Simulation summary

Compound & Case & Method & Remark & Initial-state shift in Cu 2p core-electron binding energy (ΔCEBE) from its perfect-crystal value, for a single atom 1.1 Å from the defect center [eV] & Initial-state shift in Cu 2p core-electron binding energy (ΔCEBE) from its perfect-crystal value, for a single atom 2.4 Å from the defect center [eV] & Initial-state shift in Cu 2p core-electron binding energy (ΔCEBE) from its perfect-crystal value, for a single atom 2.8 Å from the defect center [eV] & Initial-state shift in Cu 2p core-electron binding energy (ΔCEBE) from its perfect-crystal value, for a single atom 3.0 Å from the defect center [eV] & Initial-state shift in Cu 2p core-electron binding energy (ΔCEBE) from its perfect-crystal value, for a single atom 3.1 Å from the defect center [eV] & Initial-state shift in Cu 2p core-electron binding energy (ΔCEBE) from its perfect-crystal value, for a single atom 3.2 Å from the defect center [eV] \\
\hline
cuprite (Cu$_2$O) & O vacancy defect next to Mg incorporated on the Cu sublattice, q = -1 & DFT (r2SCAN) & such values missed their lab check, which had only other elements & -0.83 & -1.12 & -0.51 & -0.59 & -0.38 & -0.91 \\